DFT results

1. rhombohedral Fe6TeSe5 (R3), at 8 GPa: DFT-PBE lattice constant a 6.176 Å, density ρ 7.473 g/cm^3, average nearest-neighbour interatomic distance 2.417 Å, volume strain ε_V -10.75 %
2. zincblende magnesium selenide (F-43m): DFT-PBEsol lattice constant a 5.936 Å, density ρ 3.280 g/cm^3, average nearest-neighbour interatomic distance 2.570 Å, shortest Mg nearest-neighbor distance 2.570 Å [observed: MgSe (phase not stated): density = 4.21 g/cm³]
3. tetragonal ordered Hf0.6Zr0.4O2 (I4/mmm), +1.5% biaxial strain in the (001) plane: DFT-r2SCAN lattice constant a 3.629 Å, cell parameter along the c axis 25.16 Å, density ρ 8.799 g/cm^3, average nearest-neighbour interatomic distance 2.204 Å, shortest bond length from Hf to its first coordination sphere 2.202 Å, distance from hafnium to the furthest atom in its first coordination sphere 2.204 Å
4. TaNbSe8 (P422), +0.8% biaxial strain in the (001) plane: DFT-PBE lattice constant a 6.040 Å, cell parameter along the c axis 6.467 Å, density ρ 6.374 g/cm^3, average nearest-neighbour interatomic distance 2.613 Å, shortest bond length from Se to its first coordination sphere 2.593 Å, distance from selenium to the furthest atom in its first coordination sphere 2.697 Å
5. orthorhombic In6AlAs4Sb3 (Imm2), -1% biaxial strain in the (001) plane: DFT (LDA) lattice constant a 4.326 Å, lattice parameter b 4.340 Å, cell parameter along the c axis 43.34 Å, density ρ 5.636 g/cm^3, average nearest-neighbour interatomic distance 2.637 Å, shortest bond length from In to its first coordination sphere 2.622 Å
6. rhombohedral Cs2MnW3O12 (R-3m): PBE+U lattice constant a 7.377 Å, cell parameter along the c axis 17.57 Å
7. Ge2SeTe, sheet: rev-vdW-DF2 lattice constant a 4.089 Å, lattice parameter b 4.287 Å, average nearest-neighbour interatomic distance 2.653 Å, height difference Δz between the highest and lowest atoms 8.766 Å
8. monoclinic InAlSe2Te (Cm), +0.75% uniaxial strain along [100]: PBE+D3(BJ) lattice constant a 6.878 Å, lattice parameter b 3.867 Å, cell parameter along the c axis 9.612 Å, density ρ 5.551 g/cm^3, average nearest-neighbour interatomic distance 2.621 Å, shortest bond length from Te to its first coordination sphere 2.815 Å
9. orthorhombic ordered Zr0.5Ti0.5Ge (Amm2), -1.5% uniaxial strain along [100]: DFT-PBE lattice constant a 7.438 Å, lattice parameter b 3.885 Å, cell parameter along the c axis 4.926 Å, density ρ 6.635 g/cm^3, average nearest-neighbour interatomic distance 2.660 Å, shortest bond length from Ge to its first coordination sphere 2.626 Å
10. tetragonal BaPbSn2O6 (P4/mmm): DFT-PBEsol lattice constant a 4.096 Å, cell parameter along the c axis 8.184 Å, density ρ 8.197 g/cm^3, average nearest-neighbour interatomic distance 2.211 Å
11. tetragonal Ca2MgPbGe2 (P-4m2), +2.4% biaxial strain in the (110) plane: DFT-PBE lattice constant a 5.078 Å, cell parameter along the c axis 6.979 Å, density ρ 4.219 g/cm^3, average nearest-neighbour interatomic distance 3.073 Å, shortest bond length from Ca to its first coordination sphere 3.106 Å, distance from calcium to the furthest atom in its first coordination sphere 3.654 Å
12. B8 iron(II) oxide (P63/mmc): DFT-PBE lattice constant a 2.850 Å, cell parameter along the c axis 5.477 Å, density ρ 6.193 g/cm^3, average nearest-neighbour interatomic distance 2.141 Å, shortest bond length from Fe to its first coordination sphere 2.141 Å, distance from iron to the furthest atom in its first coordination sphere 2.141 Å [observed: FeO (Fm-3m): density = 5.8 g/cm³ (293 K)]